First-principles data

formula; symmetry; method; heat of formation [eV per atom]
Cr₂TiS₄; #12; DFT-r2SCAN; -1.22